DFT results

r2SCAN on HSE06 geometries predicts that F on O's site next to La on Zr's site in monoclinic ZrO2 in P21/c (charge +1, spin 1/2, on the O site with 3 Zr at a mean 2.09 Å, about C1 symmetry, nucleus: Zr with 7 O at 2.03 to 2.47 Å, 2.06 Å from the atom with the most spin) (remark: a lower, rearranged state exists; the isotropic part is numerically unsure by about 3 MHz; the isotropic part lacks core polarization; in a test radical the isotropic part was over 25% off the all-electron value) has an isotropic component of the ⁹¹Zr hyperfine tensor of 11.5 MHz.

HSE gives the N-N pair (N(O)–N(O)) in HZO in #7 (polar orthorhombic phase, Hf and Zr in alternate (001) planes, charge -1, spin 1/2, on the O site with 2 Hf and 1 Zr at a mean 2.11 Å and the O site with 2 Hf and 2 Zr at a mean 2.19 Å, about C1 symmetry, nucleus: Zr with 5 O at 2.06 to 2.29 Å and 2 N at 2.09 to 2.21 Å, 2.21 Å from the atom with the most spin) (remark: this charge is never the stable one; the isotropic part is numerically unsure by about 3 MHz; the isotropic part lacks core polarization) an isotropic component of the ⁹¹Zr hyperfine tensor of 14.1 MHz.